Simulation summary

The (Si(B) + C(N)) complex in h-BN (at the measured lattice, charge +1, spin 1/2, about Cs symmetry) was studied in DD-PBE0 on HSE06 geometries, where its total spin population on the B atoms equals 0.08 electrons, its total spin population on the C atoms equals 0.66 electrons, its total spin population on the N atoms equals 0.24 electrons and its total spin population on the Si atoms equals 0.03 electrons. B on Si's site next to Mg on Si's site in 4H-SiC (P63mc) (4H polytype, charge 0, spin 3/2, on the quasi-cubic site of Si and the quasi-cubic site of Si, about C1 symmetry) was studied in DD-PBE0 on HSE06 geometries (remark: the ground state is unsure), where its total spin population on the B atoms equals 0.01 electrons, its total spin population on the C atoms equals 2.71 electrons, its total spin population on the Mg atoms equals 0.15 electrons and its total spin population on the Si atoms equals 0.13 electrons.